Q: What does DFT (r2SCAN) give for CrIn (Fd-3m)?
A: The cell volume per atom is 19 Å^3/atom.

Q: What does DFT (r2SCAN) give for GeBi2S2Te2 (Imm2) (under an applied pressure of 6 GPa)?
A: The cell volume per atom is 27 Å^3/atom.

Q: What does rev-vdW-DF2 give for BiSnPS6 (R3)?
A: The cell volume per atom is 22 Å^3/atom.

Q: What does DFT-PBEsol give for magnesium lithium tin sulfide (MgLi2SnS4) (P-42m)?
A: The minimum optical phonon frequency ω_min at the Γ point (imaginary modes negative) is 97.47 cm⁻¹.

Task: estimate the PET-OMat-S (machine-learned potential) result for scandium zinc aluminum oxide (ScZn3AlO6) (R3m) (under an applied pressure of 1.5 GPa).
Answer: cell volume per atom 11 Å^3/atom

Q: What does DFT (r2SCAN) give for calcium nickel silicide (CaNi3Si2) (P6/mmm) (+1% biaxial strain parallel to (10-10))?
A: The cell volume per atom is 14 Å^3/atom.

Q: What does r2SCAN+SOC give for NbCrPt6 intermetallic (P4/mmm)?
A: The net magnetization is 0.5 Bohr magnetons per atom.

Q: What does hybrid DFT (HSE06) give for titanium rhenium sulfide (TiReS4) (P-3m1) (under an applied pressure of 4 GPa)?
A: The largest local magnetic moment (spin contribution) is 0.810 Bohr magnetons.